{"compound": "SrCu2", "space_group": "P6/mmm", "method": "DFT-HSE06", "bulk elastic modulus [GPa]": 41}
{"compound": "ordered AgAl0.5In0.5", "space_group": "R3m", "method": "PET-MAD-S 1.6 (machine-learned potential)", "bulk elastic modulus [GPa]": 67}
{"compound": "AuGaSSe", "space_group": "I2_12_12_1", "method": "SevenNet-0 (machine-learned potential)", "remark": "doubtful: it relaxed to a cell whose proportions differ from the given one's by over 8%", "bulk elastic modulus [GPa]": 53}
{"compound": "TaNbWMo", "space_group": "I4/mmm", "method": "HSE12s", "bulk elastic modulus [GPa]": 254}
{"compound": "ordered Ag2Te0.5Se2.5", "space_group": "I4/m", "method": "DFT-r2SCAN", "bulk elastic modulus [GPa]": 69}
{"compound": "Au6LiAg", "space_group": "Cmmm", "method": "DFT-PBEsol", "remark": "doubtful: it relaxed to a cell whose proportions differ from the given one's by over 8%", "bulk elastic modulus [GPa]": 145}
{"compound": "PdRh2Ga3", "space_group": "P4/mmm", "method": "PET-OMat-S (machine-learned potential)", "bulk elastic modulus [GPa]": 157}
{"compound": "CdLa3Y2", "space_group": "P4/mmm", "method": "DFT-r2SCAN", "bulk elastic modulus [GPa]": 35}